SOGGA run on Mo5W4 in #139, (110) slab, thickness t = 13.3 Å finished: DOS near E_F (about ±0.2 eV) = 0.688 states/eV per atom